First-principles data

Within rev-vdW-DF2//r2SCAN+rVV10, bis(cyclopentadienyl)cobalt adsorbed on a full inhibitor layer of (dimethylamino)trimethylsilane (bound by SiMe3(NMe2) → SiC5H14N* + ½ H2; 2.0 per nm²), less one molecule per cell, on Co (0001), bare (surface cell area 1.47 nm²) (remark: not checked against measurements) is found to have a molecular adsorption energy (negative if bound) of -1.14 eV.